Computed values

HSE06 run on Pd4Au3Sn (space group I4/mmm), (100) surface, 4.2 Å film (remark: doubtful: it includes the strain energy of another functional's geometry) finished: E_surf = 1.15 J m⁻²
LDA run on In4GaAl2N7 (space group Cm), Pb substituting for In (site 1 of 4), 1 in 8 (remark: doubtful: it includes the strain energy of another functional's geometry) finished: energy of substitution = 2.12 eV